| Crystal | Symmetry | System | Theory | Remark | Isotropic hyperfine parameter a for ²⁷Al [MHz] | ²⁷Al anisotropic hyperfine constant b (A∥ = a + 2b) [MHz] |
|---|---|---|---|---|---|---|
| w-AlN | - | (Ge_{Al} + Zr_{Al}) complex, charge -1, spin 1/2, about Cs symmetry, nucleus: Al with 4 N at 1.87 to 1.90 Å, 3.01 Å from the atom with the most spin, mean of 2 alike | r²SCAN on HSE06 geometries | the isotropic part lacks core polarization | 6.73 | 0.81 |
| α-Al2O3 | R-3c | Mg on Al's site next to Y on Al's site, charge +2, spin 3/2, about C1 symmetry, nucleus: Al with 6 O at 1.83 to 2.00 Å, 1.89 Å from the atom with the most spin | DFT-HSE06 | the isotropic part lacks core polarization | -8.66 | 0.36 |